We ran transition-state theory on HSE06-D3(BJ)//r2SCAN+rVV10 on the reaction Hf(MeCp)2Me(OMe) → Hf(MeCp)2(OMe)* + Me* (Hf(MeCp)2Me(OMe) = methoxo(methyl)bis(methylcyclopentadienyl)hafnium) on amorphous HfO2 bearing 6.7 fluorine atoms per square nanometer (1.19 nm² cell, gas at 10 Pa) (remark: r2SCAN+rVV10 missed its lab check on sticking probabilities; a lower path may exist; crowded by its periodic images; one patch of a glass that a learned potential made; the product can fall back, so it assumes a further step that takes 1 s; the slab has a lower form) and found that its log10 of the net rate per site in s⁻¹ at 150 °C, for this reaction in the absence of competing ones is -4.6, its log10 of the net rate per site in s⁻¹ at 250 °C, for this reaction in the absence of competing ones is -3.6, its log10 of the net rate per site in s⁻¹ at 350 °C, for this reaction in the absence of competing ones is -3.2 and its log10 of the net rate per site in s⁻¹ at 450 °C, for this reaction in the absence of competing ones is -4.6.

When the reaction RuO4 → RuO4* (between the inhibitors) at a full inhibitor layer of 1-octanethiol (bound by OctSH → C8H17S* + ½ H2; 5.7 per nm²) on clean Ru(0001) (1.57 nm² cell, gas at 10 Pa) is calculated with transition-state theory on r2SCAN+rVV10 (remark: not checked against measurements; from a constrained structure, not a true saddle; the adsorbed precursor is ionized, so this holds only at about one per cell; the inhibitors move aside, over an unknown barrier; the top may be a constrained point on the way into the layer; with estimated vibrations), the log10 of the frequency factor for reaction of the adsorbed molecule in s⁻¹ at 250 °C is 12.1 and the log k (base 10, k in s⁻¹) for the surface reaction from the adsorbed state at 250 °C is 5.9.

We ran transition-state theory on r2SCAN+rVV10 on the reaction [CH3O3S]* + Ru(EtCp)2 → EtCp* + [CH3O3S]Ru(EtCp)* (Ru(EtCp)2 = bis(ethylcyclopentadienyl)ruthenium) at a full inhibitor layer of methanesulfonic acid (bound by MeSO3H → CH3SO3* + ½ H2; 5.6 per nm²), less one molecule per cell, on bare TiN(100) (1.78 nm² cell, gas at 10 Pa) (remark: not checked against measurements; a lower path may exist; from a constrained structure, not a true saddle; with estimated vibrations) and found that its E_a(from adsorbed state, 250 °C) in the Arrhenius rate law is 7.14 eV, its log10 of the frequency factor for reaction of the adsorbed molecule in s⁻¹ at 250 °C is 13.5, its log k (base 10, k in s⁻¹) for the surface reaction from the adsorbed state at 250 °C is -55.3 and its log10 of the reactive uptake coefficient at 250 °C is -66.2.

We ran transition-state theory on optB88-vdW//r2SCAN+rVV10 on bis(ethylcyclopentadienyl)ruthenium adsorbed on a full inhibitor layer of 3-hexyne (bound by hexyne + H* → C6H11*; 2.7 per nm²) on amorphous MoO3 with 4.1 OH per nm² (a model of molybdenum's native oxide) (1.46 nm² cell) (remark: not checked against measurements; one patch of a glass that a learned potential made; with estimated vibrations) and found that its Arrhenius desorption activation energy of the intact molecule at 250 °C is 0.82 eV, its 150 °C rate constant for desorption as the intact molecule, as log10(k/s⁻¹) is 8.5, its 250 °C rate constant for desorption as the intact molecule, as log10(k/s⁻¹) is 10.4 and its 350 °C rate constant for desorption as the intact molecule, as log10(k/s⁻¹) is 11.6.

When the reaction Ru(EtCp)2 → C14H17Ru* + H* (by C-H scission, on the surface's metal atoms; Ru(EtCp)2 = bis(ethylcyclopentadienyl)ruthenium) at a full inhibitor layer of aniline (bound by aniline → C6H6N* + ½ H2; 3.9 per nm²), less one molecule per cell, on O-precovered Mo(110) (θ = 0.5 ML, threefold hollows, 2×1 structure) (1.82 nm² cell) is calculated with optB88-vdW//r2SCAN+rVV10 (remark: not checked against measurements), the transition-state level, with the zero of energy at the separated reactants is 0.60 eV, the ΔE‡ (from the adsorbed state) is 1.57 eV, the increase in TS energy caused by the inhibitor, relative to the uninhibited surface, each at its best site is 0.98 eV and the ΔE_rxn (separated reactants → adsorbed products) is -0.08 eV.

When the reaction [C4H9N]H* + RuO4 → [C4H9N]ORuO2(OH)* at a full inhibitor layer of butylamine (bound by BuNH2 → C4H10N* + ½ H2; 6.1 per nm²) on clean Cu(111) (1.48 nm² cell, gas at 10 Pa) is calculated with transition-state theory on optB88-vdW//r2SCAN+rVV10 (remark: not checked against measurements; an unconfirmed saddle; with estimated vibrations), the log10(k_rev/s⁻¹) at 250 °C is -1.0.

We ran rev-vdW-DF2//r2SCAN+rVV10 on the reaction Si-H* + Ru(PhEt)(Et-chd) → Si-Ru(Et-chd)(PhEt·H)* (Ru(PhEt)(Et-chd) = (1-ethyl-1,4-cyclohexadiene)(ethylbenzene)ruthenium) on α-cristobalite SiO2(101) with 4.9 Si-H per nm² (1.63 nm² cell) (remark: r2SCAN+rVV10 missed its lab check on barriers; a lower path may exist) and found that its ΔE‡ (from the adsorbed state) is 1.54 eV, its transition-state level, with the zero of energy at the separated reactants is 0.94 eV and its largest barrier from a minimum on the path itself is 1.57 eV.

We ran transition-state theory on r2SCAN+rVV10 on the reaction ZrCp(NMe2)3 → C11H22N3Zr* + H* (by C-H scission; ZrCp(NMe2)3 = (cyclopentadienyl)tris(dimethylamido)zirconium) at a full inhibitor layer of butanethiol (bound by BuSH → C4H9S* + ½ H2; 6.1 per nm²) on clean W(110) (1.48 nm² cell, gas at 10 Pa) (remark: not checked against measurements; from a constrained structure, not a true saddle; the final products' energy is unknown; with estimated vibrations) and found that its log10 of the net rate per site in s⁻¹ at 150 °C, for this reaction in the absence of competing ones is -86.5, its log10 of the net rate per site in s⁻¹ at 250 °C, for this reaction in the absence of competing ones is -71.3 and its log10 of the net rate per site in s⁻¹ at 350 °C, for this reaction in the absence of competing ones is -61.0.